First-principles data

## chalcopyrite MgSiN2 [I-42d], (110) surface, 4.9 Å film
PBE0@PBE results
electron affinity (EA): 2.30 eV

## MgZnO2 [P3m1], (11-20) surface, 9.8 Å film
BLYP results
electron affinity (EA): 3.28 eV

## ordered WSe1.5Te0.5 [No. 26], 2D slab, N = 2 layers
HSE06@PBE results
remark: doubtful
electron affinity (EA): 3.82 eV

## PbSiCTe [No. 160], 2D slab, N = 2 layers
HSE06@PBE results
remark: doubtful
electron affinity (EA): 3.70 eV

## rhombohedral GeTe (11-20) surface, 6.2 Å thick film
PW91 results
electron affinity (EA): 4.34 eV
expt.: GeTe (R3m): electron affinity = 4.2 eV (2e+20 carriers per cm³, from Al-Al2O3-GeTe junction, tunnelling)

## CuPt-ordered GaP0.5As0.5 (11-20) surface, 3.9 Å thick film
PBE results
electron affinity (EA): 3.73 eV

## NiBr2 [R-3m], sheet, 4 layers
PBE+D3(BJ) results
electron affinity (EA): 5.28 eV

## ordered AlP0.2As0.8 (100) surface [No. 82], 8.9 Å thick film
PBEsol results
electron affinity (EA): 4.62 eV